Simulation summary

We ran HSE06+BSE on ZrIn2F6 (P-3m1) (ε_biax = -2.4% in the (0001) plane) and found that its binding energy of the lowest direct exciton is 0.705 eV, its energy of the lowest bright exciton is 3.511 eV and its refractive index at 589 nm with excitons is 2.264.
When VInO4 (Cmcm) (+0.8% strain applied along the [100] axis) is calculated with HSE06+BSE, the binding energy of the lowest direct exciton is 1.053 eV, the energy of the lowest bright exciton is 3.771 eV and the refractive index at 589 nm with excitons is 2.102.